r2SCAN meta-GGA run on chalcopyrite CuInSe2, As atom occupying a Se lattice site, substitution level 1/16 finished: cell parameter a = 5.785 Å, unit-cell parameter c = 11.72 Å, mean distance between the dopant and its 4 nearest neighbours = 2.461 Å, change in average atomic volume = -0.214 %
r2SCAN meta-GGA run on TiNbCN (space group I41md), Sb atom occupying a Nb lattice site, substitution level 1/8 finished: cell parameter a = 4.392 Å, unit-cell parameter c = 8.815 Å, mean distance between the dopant and its 6 nearest neighbours = 2.219 Å, change in average atomic volume = 1.743 %
r2SCAN meta-GGA run on SnGe4C (space group Cm) finished: cell parameter a = 12.81 Å, b = 3.825 Å, unit-cell parameter c = 5.489 Å, β angle of the conventional unit cell = 114.8 deg
HSE06 hybrid DFT run on MgSiO3 post-perovskite (space group Cmcm) finished: cell parameter a = 2.679 Å, b = 9.081 Å, unit-cell parameter c = 6.642 Å, theoretical density = 4.127 g/cm^3, mean distance to the closest neighbouring atom = 1.840 Å, avg. distance from Si to its 6 NNs = 1.795 Å [observed: MgSiO3 (high clinoenstatite (triclinic)): density 3.075 g/cm³ (298 K)]
r2SCAN meta-GGA run on TiVO3 (space group R-3), Co substituting for Ti, 1 in 8 finished: cell parameter a = 5.022 Å, unit-cell parameter c = 14.01 Å, mean distance between the dopant and its 6 nearest neighbours = 2.095 Å, change in average atomic volume = -0.915 %
DFT (PBEsol) run on LaNiCuSi2, (100)-oriented film, with a thickness of about 8 Å, orientation given in the ordered crystal's own axes finished: cell parameter a = 4.084 Å, b = 9.647 Å, mean distance to the closest neighbouring atom = 2.477 Å, thickness excluding van der Waals radii = 6.147 Å
r2SCAN meta-GGA run on Ti3Ir2Si3 (space group Cmcm), Cu substituting for Ir, 1 in 12 finished: cell parameter a = 3.806 Å, b = 10.02 Å, unit-cell parameter c = 12.39 Å, mean distance between the dopant and its 4 nearest neighbours = 2.344 Å, change in average atomic volume = -0.383 %
HSE06 hybrid DFT run on Na2SrSnI6 (space group R3), Cl atom occupying an I lattice site (site 1 of 2), substitution level 1/18 finished: cell parameter a = 8.082 Å, unit-cell parameter c = 21.91 Å, mean distance between the dopant and its 4 nearest neighbours = 2.946 Å, change in average atomic volume = -1.907 %
HSE06 hybrid DFT run on LiAlSe2 (space group P-4m2) finished: cell parameter a = 3.890 Å, unit-cell parameter c = 6.047 Å, theoretical density = 3.482 g/cm^3, mean distance to the closest neighbouring atom = 2.436 Å, avg. distance from Al to its 4 NNs = 2.408 Å
r2SCAN meta-GGA run on Fe3Pt2Ni7 (space group P4/mmm), Co atom occupying a Ni lattice site (next to 4 Fe and 8 Ni), substitution level 1/28 finished: cell parameter a = 3.620 Å, unit-cell parameter c = 10.81 Å, mean distance between the dopant and its 12 nearest neighbours = 2.509 Å, change in average atomic volume = 0.065 %
r2SCAN+D3(BJ) run on TiMo2S3Se3 (space group Cm) finished: cell parameter a = 12.58 Å, b = 3.281 Å, unit-cell parameter c = 9.948 Å
r2SCAN meta-GGA run on TaNi5 (space group C2/m) finished: cell parameter a = 8.066 Å, b = 3.540 Å, unit-cell parameter c = 5.104 Å, theoretical density = 11.43 g/cm^3, mean distance to the closest neighbouring atom = 2.489 Å, β angle of the conventional unit cell = 109.0 deg
r2SCAN meta-GGA run on Ga2S2Te, isolated sheet finished: cell parameter a = 3.662 Å, thickness excluding van der Waals radii = 6.307 Å
r2SCAN meta-GGA run on Sc2Fe3Si (space group P63/mmc) finished: cell parameter a = 5.002 Å, unit-cell parameter c = 8.060 Å [observed: a = 4.962, c = 8.079 Å (Mg2Cu3Si type, X-ray diffraction)]
r2SCAN meta-GGA run on La3Ga3Al8 (space group Immm), Zn atom occupying a Ga lattice site (12-fold site), substitution level 1/9 finished: cell parameter a = 4.461 Å, b = 10.18 Å, unit-cell parameter c = 12.93 Å, mean distance between the dopant and its 12 nearest neighbours = 3.097 Å, change in average atomic volume = -0.261 %
r2SCAN meta-GGA run on MgZnGa6 (space group P4/mmm), Si substituting for Ga (next to 8 Ga, 2 Mg and 2 Zn), 1 in 24 finished: cell parameter a = 4.096 Å, unit-cell parameter c = 8.266 Å, mean distance between the dopant and its 12 nearest neighbours = 2.877 Å, change in average atomic volume = -0.231 %